Computed values

Compound	Symmetry	System	Theory	Remark	Result
strontium rhodium gold carbide (Sr<sub>2</sub>RhAuC)	P4/mmm	-	PBEsol+DMFT	-	largest lasting moment of a d shell in the paramagnet 0.045 μB; largest instantaneous moment of a d shell 1.093 μB; mass enhancement of the quasiparticles 1.018
calcium magnesium arsenide (CaMg<sub>5</sub>As<sub>4</sub>)	P-3m1	-	DFT (PBEsol)	-	mean electron mass 0.35 m_e
Pt-Ag compound Pt<sub>3</sub>Ag<sub>2</sub>	P1	substitutional Pb impurity at the Ag site (site 3 of 4), 1-in-12 replacement	DFT (PBEsol)	-	density of states within about 0.4 eV of the Fermi level 0.770 states/eV per atom
TiNbNi	Ima2	-	r2SCAN meta-GGA	-	energy of formation -0.24 eV/atom
Ni-Ag-Cu compound NiAg<sub>2</sub>Cu<sub>4</sub>	I4mm	neutral Ni-on-Cu antisite defect (next to 12 Cu and 1 Ni), vs. pure elements, 35 atoms/cell	optPBE-vdW	doubtful: it includes the strain energy of another functional's geometry	defect formation energy 0.00 eV
La8P8Se7S	Pm	-	PBE0	-	calculated band gap 1.50 eV
lanthanum manganese iron silicide (LaMnFeSi<sub>2</sub>)	I-4m2	(100) face, 7.9 Å thick layer	DFT (PBEsol)	-	density of states within about 0.2 eV of the Fermi level 0.727 states/eV per atom; spin polarisation near the Fermi level -19.22 %; largest spin moment on one atom 2.537 μB
Pt-Ni compound PtNi<sub>5</sub>	P4/mmm	(101) face, 12.5 Å thick layer	r2SCAN meta-GGA	-	density of states within about 0.2 eV of the Fermi level 0.941 states/eV per atom; spin polarisation near the Fermi level -64.97 %; largest spin moment on one atom 0.985 μB
Rb2CaH4	I4/mmm	-	r2SCAN+rVV10	-	calculated band gap 3.72 eV
CuAl7	P1	-	r2SCAN meta-GGA	-	density of states within about 0.4 eV of the Fermi level 0.331 states/eV per atom
Ti-W compound Ti<sub>2</sub>W	P-3m1	-	HSE12s	-	density of states within about 0.4 eV of the Fermi level 1.123 states/eV per atom
niobium ruthenium germanide (NbRu<sub>3</sub>Ge<sub>2</sub>)	P4/mmm	neutral vacancy on the Ge sublattice, vs. pure elements, 24 atoms/cell	DFT (PBEsol)	-	defect formation energy 1.93 eV
Mg2ZrTiO6	R3	-	rSCAN	doubtful: it includes the strain energy of another functional's geometry	energy of mixing from MgTiO3 and MgZrO3 in the R3c structure 13.12 meV/atom
tin germanide (Sn<sub>4</sub>Ge<sub>3</sub>)	P1	neutral vacancy on the Ge sublattice (site 1 of 6), 28-atom simulation cell, Sn-rich chemical potentials	DFT-LDA	doubtful: a label or description may not fit the structure that was computed	defect formation energy 1.48 eV
Zr-Cu-Sn compound ZrCuSn	P-6m2	substitutional As impurity at the Sn site, 1-in-12 replacement	DFT (PBEsol)	-	density of states within about 0.4 eV of the Fermi level 0.444 states/eV per atom
Zr-Pd-In compound Zr<sub>6</sub>PdIn	I4/mmm	(100) face, 4.4 Å thick layer	HSE12s	doubtful: it includes the strain energy of another functional's geometry	surface energy 1.49 J/m2
lanthanum zinc germanide (La<sub>2</sub>Zn<sub>6</sub>Ge<sub>3</sub>)	P-62m	-	DFT-LDA	doubtful: it includes the strain energy of another functional's geometry	energy of formation -0.45 eV/atom
K<sub>2</sub>NaAg<sub>3</sub>C<sub>6</sub>N<sub>6</sub>	P-31m	substitutional B impurity at the C site, 1-in-12 replacement	DFT (PBEsol)	-	substitution energy 2.01 eV
Rh-Sn-Pb compound RhSnPb	Ima2	-	LAK	-	density of states within about 0.4 eV of the Fermi level 0.445 states/eV per atom
Hf2Nb2WC5	R3m	P substituting for C (next to 6 Hf), 1 in 20	r2SCAN meta-GGA	-	lattice constant a 3.219 Å; lattice constant c 39.36 Å; mean distance from the doped site to its 6 nearest neighbours 2.439 Å; change in volume per atom 2.394 %
sodium thallium aluminum fluoride (NaTl<sub>2</sub>AlF<sub>6</sub>)	Fm-3m	neutral vacancy on the Al sublattice, 40-atom host supercell	mTASK	-	net spin moment of the cell 1 μB; largest spin moment on one atom 0.462 μB
V3Mo5N8	P-3m1	-	r2SCAN meta-GGA	-	lattice constant a 5.627 Å; lattice constant c 5.519 Å
perovskite YTiO<sub>3</sub>	Pnma	substitutional Si impurity at the O site (4-fold site), 1-in-24 replacement	MACE-MPA-0 (machine-learned potential)	-	substitution energy 8.16 eV
MgTi2Ir2Co2Al	P-4m2	Zn substituting for Al, 1 in 4	r2SCAN meta-GGA	-	lattice constant a 4.261 Å; lattice constant c 6.022 Å; mean distance from the doped site to its 8 nearest neighbours 2.611 Å; change in volume per atom -0.175 %
GaAl<sub>4</sub>P<sub>4</sub>Sb	Cm	neutral vacancy on the P sublattice (site 2 of 4), vs. pure elements, 30 atoms/cell	r2SCAN meta-GGA	-	defect formation energy 4.00 eV
Mg-Y-Au compound MgY<sub>2</sub>Au	P4/mmm	(110) face, 5.2 Å thick layer	mBEEF	-	density of states within about 0.2 eV of the Fermi level 1.157 states/eV per atom
lutetium copper zinc arsenide (LuCuZnAs<sub>2</sub>)	P3m1	(11-20) face, 8.1 Å thick layer	WC	-	calculated smallest direct gap 0.620 eV
Na<sub>4</sub>H<sub>4</sub>Cl<sub>5</sub>F<sub>3</sub>	Cm	-	PET-MAD-S 1.6+D3(BJ) (machine-learned potential)	-	volume 16.9 Å³/atom
orthorhombic ruthenium diboride	-	(110) face, 7.3 Å thick layer	DFT (PBEsol)	-	density of states within about 0.2 eV of the Fermi level 0.341 states/eV per atom
hafnium niobium carbide (Hf<sub>5</sub>Nb<sub>4</sub>C<sub>6</sub>)	P1	-	PET-OMAD-S (machine-learned potential)	-	transverse speed of sound in a polycrystal 2.978 km/s; elastic Debye temperature 412.6 K
SrCaSO	I4<sub>1</sub>md	-	r2SCAN meta-GGA	-	mean electron mass 0.49 m_e
MgLa2TiO6	P21/c	Eu substituting for La, 1 in 8	r2SCANh	-	calculated widest gap near the Fermi level 2.811 eV; calculated gap between filled and empty levels 1.833 eV; net spin moment of the cell 6 μB; largest spin moment on one atom 6.010 μB